DFT results

Compound  Symmetry  System  Theory  Remark  Result
clean Mo(110) surface after uptake of 14.3 F atoms/nm²  -  0.84 nm^2 surface supercell  r2SCAN+rVV10  from a provisional projection  mean ICOHP per F–Mo bond, added F with 3 Mo neighbours -2.06 eV; ICOBI_avg (F–Mo) for added F with 3 F–Mo bonds 0.22
the gas-phase dissociation (CF3CO)2O⁻ → CF3CO2⁻ + CF3CO  -  parent molecule: trifluoroacetic anhydride  ωB97M-V//ωB97X-D3(BJ)  not checked against measurements  ΔE of dissociation at 0 K 0.70 eV
otherwise H-saturated Si(001)-2×1 with in-plane strain ε∥ = −1.5%  -  reaction Cl* + H* → HCl(g) (recombinative desorption) with one atom from each of two neighbouring top atoms that aren't dimerised (SiH-Cl and SiH-H), periodic surface cell, 2.29 nm²  r2SCAN+rVV10  -  ZPE correction to the barrier -0.09 eV; ZPE correction to the reaction energy, with separated products as the final state -0.07 eV
gaseous trichlorooxovanadium (VOCl3)  -  V atom (bonded to O and 3 Cl), isolated molecule  RPBE ΔSCF on r2SCAN+rVV10 geometries  its lab check passed, but lacked some of these elements; its calibration, in a metal, may not carry over; less sure for a transition metal in a compound  V 2p3/2 binding energy (referenced to the vacuum level, calibrated to one measured line) 523.97 eV
gas-phase dissociation CF3COMe → CF3CO + CH3  -  parent molecule: 1,1,1-trifluoroacetone  PBE0-D3(BJ)//ωB97X-D3(BJ)  not checked against measurements  0 K bond dissociation energy 3.76 eV
amorphous InZnO_x (In/Zn = 1/3)  -  O atom (bonded to 1 In and 3 Zn; 2.66 Å from the defect) at an O vacancy (charge +2; the missing O was bonded to 1 In and 3 Zn; nearest metals Zn at 1.7 Å, In at 2.0 Å, Zn at 2.6 Å, Zn at 3.1 Å and Zn at 3.2 Å)  LAK on r2SCAN geometries  such values missed their lab check; a learned potential made the glass  ¹⁷O C_Q 2.17 MHz
bare Si0.5Ge0.5(100), with buckled dimers (p(2×2))  -  recoil ejection of Si from the surface, kick along the outward normal to the Si atom, which has 2 Si-Ge and 1 Si-Si bonds to the surface and lies 0.90 Å below the highest atom, 1.22 nm² cell at 0 K, one trajectory after a recoil of 6.718 eV  r2SCAN molecular dynamics  -  increase in potential energy at t = 8.03 fs 0.68 eV; increase in potential energy at t = 16.8 fs 1.70 eV; increase in potential energy at t = 24.73 fs 2.21 eV; increase in potential energy at t = 35.13 fs 3.23 eV; increase in potential energy at t = 47.83 fs 4.59 eV; increase in potential energy at t = 65.32 fs 5.45 eV
gaseous [SnBr4]2  -  -  PBE0-D3(BJ)  -  Sn-L bond length (L bound through Br) 2.446 Å; intrinsic atomic orbital (IAO) charge of the central Sn atom 1.02 e; q(Sn) of the central atom from Bader analysis 1.76 e; distance between the two central atoms 5.209 Å
O vacancy with added NH near the interface of HfO2/SiO2 on Si0.75Ge0.25(001) strained to Si  -  on the amorphous SiO2 side, 0.1 Å from interface 1 between SiO2 and the top (001) face of Si0.75Ge0.25  DFT-HSE06  one site in one model  net spin moment, q = 0 0.00 μB
HfSiO4  I41/amd  N migration by the interstitial mechanism, path: the lowest for long-range travel along one line, charge -3  DFT-PBEsol  not checked against measurements  migration barrier 1.47 eV
aq. reaction producing HCl + GeF(OH)3 from HF + GeCl(OH)3  -  in pure water, 1 M undissociated molecules, continuum solvation only  DLPNO-CCSD(T)/CBS//B3LYP-D4 plus ωB97M-V/SMD solvation  checked against only a few measurements; the continuum hydrates HF too weakly  free-energy change ΔG from reactants to products at 25 °C 6.5 kJ/mol
interstitial F solute at the symmetric tilt grain boundary of C11b WSi2 with boundary plane (112) and tilt axis [1-10]  -  1 solute atom per 0.82 nm²  DFT-PBEsol  not checked against measurements  change in Griffith work of interfacial separation per solute atom (Rice-Wang, negative if embrittling), solute at the energetically preferred site on either fracture surface -3.15 eV
one Cu atom on free-standing pristine monolayer 1H-MoTe2  -  -  RPBE on r2SCAN+rVV10 geometries  the same calculation in r2SCAN+rVV10 missed its lab check  adsorption energy at the most stable site, relative to the isolated atom (positive = bound) 0.84 eV; energy at the penetration transition state, referenced to the free atom -0.06 eV
hydroxylated m-HfO2(001) [7.6 bridging OH nm⁻², 0.9 OH nm⁻² → Cl]  -  1.05 nm^2 surface supercell  rev-vdW-DF2//r2SCAN+rVV10  -  vacuum level shift relative to the unmodified surface, referenced to the electrostatic potential deep in the slab 0.32 eV
V_O defect in amorphous In-Zn oxide, In/Zn = 1/2  -  EF at the CBM, referenced to ½O2  DFT-HSE06  a learned potential made the glass; not checked against measurements  standard deviation of the formation energy over sites, charge state +2 0.67 eV
SiC  F-43m  antiphase boundary on (110), after sliding sideways from the ideal structure, under 2% tensile biaxial strain in the plane, repeated every 29 Å  HSE06 on r2SCAN geometries  not checked against measurements; a shift away from the gap comes only from the repetition; not converged with the faults' spacing  calculated BGN 0.762 eV; valence band edge shift with respect to the perfect crystal 0.788 eV; E_CBM − E_CBM(perfect crystal) 0.026 eV
bare TiN(100) slab  -  reaction SiMe2(NMe2)2 → C6H17N2Si* + H* (by C-H scission, on the surface's metal atoms; SiMe2(NMe2)2 = bis(dimethylamino)dimethylsilane), simulation cell cross-section 1.16 nm²  r2SCAN+rVV10  -  dTS(C–H) of the bond cleaved in the reaction 1.66 Å; lower bound on the saddle-point imaginary frequency 986 cm-1
amorphous In-Ga-Zn oxide (In:Ga:Zn = 4:2:3)  -  O atom (bonded to 2 In and 1 Ga; 2.48 Å from the defect) at interstitial H (charge -1; as H on metal; nearest metals In at 1.8 Å, In at 2.1 Å, Zn at 2.5 Å, Ga at 2.5 Å and Zn at 3.2 Å)  DFT-r2SCAN  not checked against measurements; a learned potential made the glass; usually not the lowest form at this charge; without the cell's charged background, about 0.2 eV higher per unit of positive charge; with the core hole its sign may differ  initial-state contribution to the O 1s binding energy shift from the average over O atoms in the defect-free film -0.24 eV; initial-state contribution to the O 1s binding energy shift, referenced to the same atom with no defect present -0.15 eV
monoclinic ZrO2  P21/c  As on O's site, charge +2, spin 1/2, on the O site with 3 Zr at a mean 2.09 Å, about C1 symmetry, nucleus: O with 4 Zr at 2.05 to 2.34 Å, 2.57 Å from the atom with the most spin  r2SCAN on HSE06 geometries  this charge is never the stable one; in a test radical the isotropic part was over 25% off the all-electron value  isotropic part of the ¹⁷O hyperfine tensor -14.9 MHz; b(¹⁷O) in A∥ = a + 2b -3.89 MHz
clean (0001) surface of ruthenium  -  Cl atom (in Cl2Si; bonded to Si, and to Ru of the surface) of reacted Si2Cl6 (split into ClSi (on Ru), 3 × Cl (on Ru) and Cl2Si (on Ru)), θ = 0.99 nm⁻²  r2SCAN ΔSCF on r2SCAN+rVV10 geometries  not checked against measurements; other products may be lower  Cl 2p3/2 BE shift (after adding the work function of the surface without adsorbates, reference: Cl attached to Si in Si2Cl6 vapor) -2.35 eV; initial-state component of the Cl 2p3/2 binding energy shift with respect to Cl bound to Si in gaseous Si2Cl6, vacuum-referenced by adding the adsorbate-free surface's work function 0.36 eV; final-state effect on the Cl 2p3/2 core-electron binding energy shift from Cl bonded to Si in gaseous Si2Cl6, with energy scales aligned by adding the adsorbate-free surface's work function -2.71 eV
perovskite GdScO3  -  (001) film at -3% biaxial strain, space group P21/m  HSE06 on r2SCAN+rVV10 geometries  not checked against measurements; 4f levels left out  calculated electronic band gap 6.10 eV
reaction CH3Cl* → CH3* + Cl* on Ru/Si-terminated CsCl-type RuSi(110)  -  -  RPBE//rev-vdW-DF2  the reactant is unbound in this method, so this means little  forward barrier Ea,fwd, referenced to the adsorbed reactant 1.27 eV
O2_Se in free-standing monolayer 1T-SnSe2  -  -  r2SCAN+rVV10 + SOC  the same atoms are lower as another defect; one charge is never the lowest in HSE06 (negative U); such values missed their lab check  (+2/+1) CTL above the VBM -0.11 eV; (+2/+1) CTL below the CBM 1.18 eV; Fermi-level position of the +2/+1 charge-state transition, with the vacuum level as zero -6.40 eV
HfI4 over a complete fcc-hollow H adlayer on Co(0001)  -  1.19 intact molecules per nm²  r2SCAN+rVV10  -  adsorbate charge state from Bader charge analysis (net charge, electron gain negative) 0.02 e; change in surface work function due to the adsorbate -0.08 eV; absolute net spin population of the adsorbate from Hirshfeld analysis 0.00 μB
symmetric tilt boundary on the (20-21) plane of hcp osmium, rotation axis [1-210]  -  -  LAK + Landauer transport  the same calculation in r2SCAN missed its lab check  RA product 0.863 fΩ m²; 1 − T̄ (T̄ = mean electron transmission probability) 50.3 %; ballistic Landauer conductance per unit area 0.5826 ×10¹⁵ S/m²
adsorbate-free (0001) surface of the α polymorph of Al2O3  -  band of the C-H stretch of CH3 bonded to N (the highest in wavenumber of 3 such; one mode per cell) at the reacting site after the step SiMe3(NMe2) → SiMe3* + NMe2*, supercell cross-section 1.4 nm²  rev-vdW-DF2  the product may have lower forms  d_avg of the bonds involved in the stretching mode 1.104 Å
In-substituted Si3Ge (P-4m2, 1.56% of Ge atoms replaced, dopant density 1.9×10²⁰ cm⁻³)  -  long-range-ordered alloy, regularly spaced neutral dopants, constrained to the pristine r2SCAN cell, no SO coupling  LAK on r2SCAN geometries  the same calculation in HSE06 missed its lab check; the mass is rough, as the band is strongly mixed  hole optical effective mass 0.359 mₑ; ωp (unscreened) 0.850 eV
reaction Al(CH3CH(CH2)CH3)2(dmap)* → Al(CH3CH(CH2)CH3)(dmap)* + CH3CH(CH2)CH3* on Al/Ni-terminated NiAl(110)  -  dmap: 1-dimethylamino-2-propoxide  r2SCAN+rVV10//rev-vdW-DF2  this method puts whole depositions too far uphill  reaction energy for separately adsorbed reactants and products -0.23 eV
monoclinic P21/c HfO2 co-doped with Gd (12.5%) and Nb (12.5%) on the cation sublattice  -  σ = 0, single SQS configuration, Hf24Gd4Nb4O64  DFT (LDA)  not checked against measurements  shortest pseudocubic lattice parameter 5.072 Å; intermediate pseudocubic lattice parameter 5.180 Å; longest edge of the pseudocubic cell 5.224 Å
monoclinic (P21/c) Hf0.5Zr0.5O2 with Ga on 3.12% and Sc on 3.12% of cation sites and compensating vacancies on 1.56% of O sites  -  σ = 0, single SQS configuration, Hf15Zr15GaScO63  HSE06 on r2SCAN+rVV10 geometries  not checked against measurements  shift of the highest occupied level from its position in the polar Pca2_1 phase, using anion alignment 0.02 eV; E_CBM − E_CBM(polar Pca21 phase), aligned at the anions 0.23 eV
the reaction Pt(MeCp)(CH3)3(g) + SiH4(g) → PtSi(s) + cyclo[C(CH2)CHCHCHCH](g) + 3/2 C2H4(g) + 4 H2(g)  -  -  CCSD(T) with measured sublimation enthalpies and rev-vdW-DF2's formation energy of the solid  -  ΔH(298 K) of reaction -0.49 eV
Al3YN4  Cm, No. 8  Si replacing N (Si_N), alloy with ordered site occupancy, 2a crystallographic site with 4 adjacent aluminum atoms, 2.02 Å away on average  r2SCAN with HSE06 band edges  a lower state may be missing; the host's gap may be too narrow; this method missed its lab check  (0/−1) CTL above the VBM 2.12 eV; (0/−1) CTL below the CBM 1.59 eV